Calculated properties

With PBE0@PBE, we obtain for La5YO9 (space group P3m1, no. 156) a calculated smallest valence-to-conduction band gap at the same k-point of 6.537 eV. With rev-vdW-DF2, we obtain for BaSnO2 (space group P4mm) a calculated smallest valence-to-conduction band gap at the same k-point of 1.271 eV. Calculations on SnWO5 (space group Pm, no. 6) ([100], [010] shear strain component = +5.4%) with PBE (remark: doubtful: the cells may differ in a second way, such as a distortion that only some of them made, so their differences needn't come from the stated change) yield a calculated smallest valence-to-conduction band gap at the same k-point of 1.274 eV. With HSE06@PBE, we obtain for spinel Hf3N4 a calculated smallest valence-to-conduction band gap at the same k-point of 2.233 eV. As measured, Hf3N4 (cubic (c-Hf3N4), I-43d) has a band gap of 1.8 eV. With PBE+D3(BJ), we obtain for TiPb2S6 (space group P-3m1, no. 164) ((0001)-plane biaxial strain: +1.5%, cell clamped out of plane) (remark: doubtful: the gap is so narrow that the bands may be crossed or inverted) a calculated smallest valence-to-conduction band gap at the same k-point of 0.289 eV. Calculations on HgZn3S4 (space group P3m1) (+1.5% biaxial strain in the (0001) plane) with HSE06@PBE yield a calculated smallest valence-to-conduction band gap at the same k-point of 1.740 eV. With LDA, we obtain for ordered Sn0.5Ge2.5N4 (space group Pm, no. 6) ([001], [010] shear strain component = +3.6%) a calculated smallest valence-to-conduction band gap at the same k-point of 1.549 eV. Calculations on ordered Hf0.25Zr0.75C (space group P-43m, no. 215) (same cell size and shape as HfSn3C4) with PBE yield a calculated smallest valence-to-conduction band gap at the same k-point of 0.457 eV. Calculations on BaNCSCl (space group P2_1/m, no. 11) ([010] axis strained uniaxially by +1.5%) with mBJ yield a calculated smallest valence-to-conduction band gap at the same k-point of 5.275 eV. Calculations on Ta3VO10 (space group Pm, no. 6) ([010] axis strained uniaxially by -1%) with PBE yield a calculated smallest valence-to-conduction band gap at the same k-point of 1.581 eV. Calculations on Mg4Zn3O7 (space group R-3m, no. 166) ([1-100] axis strained uniaxially by +3%) with PBEsol yield a calculated smallest valence-to-conduction band gap at the same k-point of 1.806 eV. Calculations on In2AlBN4 (space group Cm, no. 8) with HSE06@PBE yield a calculated smallest valence-to-conduction band gap at the same k-point of 1.799 eV.